DFT results

TASK run on indium interstitial close to the amorphous HfO2/amorphous In3GaZn2O8 interface, 6.2 Å into the amorphous In3GaZn2O8 from interface 2, bonded to 6 O at charge +3 (remark: one site in one model; shallow levels aren't counted; includes a wider rearrangement of the stack; the defect moves or rebonds away from this site) finished: equilibrium charge state over the entire bandgap of amorphous In3GaZn2O8 = 3 e